Task: estimate the BLYP result for monoclinic CsAuSe₃ (001) in C2/c (14.1-Å-thick slab) (remark: doubtful: it includes the strain energy of another functional's geometry).
Answer: specific surface energy 0.06 J/m²

Q: What does PBEsol give for trigonal RbScHgBr₆ (112̄0) in P312 (10.6-Å-thick slab)?
A: The specific surface energy is 0.12 J/m².

Q: What does r2SCAN+D3(BJ) give for the (010) surface of Sr2SnO2S2 in C2/m (7.6 Å film)?
A: The specific surface energy is 0.95 J/m².

Q: What does PBEsol give for hexagonal Mg₃PtAl₃Ge₂ (101̄0) in P6̄2m (11.7-Å-thick slab)?
A: The specific surface energy is 0.98 J/m².

Q: What does HSE06 give for orthorhombic WMoIrAg (010) in Pmm2 (6.7-Å-thick slab) (remark: doubtful: it includes the strain energy of another functional's geometry)?
A: The specific surface energy is 2.28 J/m².

Task: estimate the r2SCAN result for orthorhombic Mg₄YAg (001) in Pmma (15.3-Å-thick slab).
Answer: specific surface energy 1.00 J/m²

Task: estimate the r2SCAN+SOC result for orthorhombic BaPtAl₂ (001) in Cmcm (11.0-Å-thick slab).
Answer: specific surface energy 1.01 J/m²

Task: estimate the EAM (force field) result for monoclinic AgCuAl (010) in P2₁/m (6.6-Å-thick slab).
Answer: specific surface energy 1.12 J/m²

Task: estimate the PBEsol result for orthorhombic CaPdBi (100) in Pnma (14.8-Å-thick slab).
Answer: specific surface energy 0.92 J/m²

Task: estimate the PET-MAD-S 1.6 (machine-learned potential) result for orthorhombic Ba₂Ag (010) in Pnma (7.1-Å-thick slab).
Answer: specific surface energy 0.44 J/m²

Q: What does PET-OMat-S (machine-learned potential) give for trigonal NiAgBi₂ (112̄0) in P3̄m1 (12.9-Å-thick slab)?
A: The specific surface energy is 0.57 J/m².

Q: What does HSE06 give for monoclinic RuCoNi (100) in C2/m (20.9-Å-thick slab) (remark: doubtful: it includes the strain energy of another functional's geometry)?
A: The specific surface energy is 1.83 J/m².

Task: estimate the SCAN+rVV10 result for the (010) surface of TaNb2W2Mo in Amm2 (9.0 Å film) (remark: doubtful: it includes the strain energy of another functional's geometry).
Answer: specific surface energy 3.11 J/m²

Q: What does LDA give for trigonal CaMg₂AsSb (112̄0) in P3m1 (11.2-Å-thick slab) (remark: doubtful: it includes the strain energy of another functional's geometry)?
A: The specific surface energy is 0.83 J/m².

Q: What does LDA give for cubic MgPd₂Sb (110) in Fm3̄m (11.4-Å-thick slab) (remark: doubtful: it includes the strain energy of another functional's geometry)?
A: The specific surface energy is 0.96 J/m².

Q: What does mBEEF give for the (11-20) surface of BaAg2 in P6/mmm (12.0 Å film) (remark: doubtful: it includes the strain energy of another functional's geometry)?
A: The specific surface energy is 0.56 J/m².

Q: What does LDA give for tetragonal Ti₂MoNi (110) in P4/mmm (6.6-Å-thick slab) (remark: doubtful: it includes the strain energy of another functional's geometry)?
A: The specific surface energy is 2.47 J/m².

Q: What does PBEsol give for monoclinic TiTa₂Te₄ (110) in C2/m (6.9-Å-thick slab)?
A: The specific surface energy is 0.83 J/m².

Task: estimate the HSE06 result for monoclinic FePt₃Ga (010) in C2/c (14.5-Å-thick slab) (remark: doubtful: it includes the strain energy of another functional's geometry).
Answer: specific surface energy 1.91 J/m²

Task: estimate the r2SCAN result for trigonal Au₂In₆Sn (101̄0) in P3̄m1 (12.1-Å-thick slab).
Answer: specific surface energy 0.61 J/m²

Task: estimate the PBEsol result for cubic VWMoRu (110) in F4̄3m (8.7-Å-thick slab).
Answer: specific surface energy 3.02 J/m²

Q: What does PBEsol give for the (110) surface of MgAg2In in Fm-3m (4.7 Å film)?
A: The specific surface energy is 0.79 J/m².

Q: What does PBEsol give for tetragonal Y₂PtIn (110) in P4/mmm (12.5-Å-thick slab)?
A: The specific surface energy is 1.05 J/m².

Q: What does PBEsol give for orthorhombic CdZn₄Se₄Te (100) in Imm2 (8.2-Å-thick slab)?
A: The specific surface energy is 0.34 J/m².

Q: What does r2SCAN+SOC give for tetragonal PtCu₄ (001) in I4/m (7.4-Å-thick slab)?
A: The specific surface energy is 1.80 J/m².

Task: estimate the PET-OMat-S (machine-learned potential) result for rhombohedral Sc₂Hf₂Co₃ (0001) in R3̄m (14.0-Å-thick slab).
Answer: specific surface energy 1.40 J/m²

Task: estimate the PBEsol result for the (10-10) surface of ScZrIn in P63/mmc (17.3 Å film) (remark: doubtful: the cells may differ in a second way, such as a distortion that only some of them made, so their differences needn't come from the stated change).
Answer: specific surface energy 1.50 J/m²

Task: estimate the HSE06 result for tetragonal BaAu₂GaAl (100) in I4̄m2 (6.7-Å-thick slab) (remark: doubtful: it includes the strain energy of another functional's geometry).
Answer: specific surface energy 0.79 J/m²

Q: What does HSE06 give for orthorhombic ScCoH₃ (100) in Cmcm (3.4-Å-thick slab) (remark: doubtful: it includes the strain energy of another functional's geometry)?
A: The specific surface energy is 1.07 J/m².

Task: estimate the PET-OMat-S (machine-learned potential) result for hexagonal TaNiGa (112̄0) in P6̄m2 (6.2-Å-thick slab).
Answer: specific surface energy 2.01 J/m²

Task: estimate the TM result for tetragonal MgZrN₂ (101) in I4₁/amd (12.0-Å-thick slab) (remark: doubtful: it includes the strain energy of another functional's geometry).
Answer: specific surface energy 1.77 J/m²

Q: What does MACE-MPA-0 (machine-learned potential) give for monoclinic Na₂Cu₂ZrS₄ (010) in C2/m (5.5-Å-thick slab)?
A: The specific surface energy is 0.66 J/m².